{"compound": "NiAsS4", "space_group": "C2/m", "method": "MS-PBEl", "remark": "doubtful: it includes the strain energy of another functional's geometry", "formation energy [eV/atom]": -0.01}
{"compound": "ordered Mg0.5Zn0.25Cd0.25S", "space_group": "I-4", "method": "DFT-HSE06", "remark": "doubtful: it includes the strain energy of another functional's geometry", "energy of mixing from MgZnS2 and MgCdS2 in the I-42d structure [meV/atom]": 3.699}
{"compound": "MgAuIn", "space_group": "F-43m", "method": "LAK", "formation energy [eV/atom]": -0.40}
{"compound": "PdCu3", "space_group": "I4/mmm", "method": "RPA@r²SCAN", "formation energy [eV/atom]": -0.12}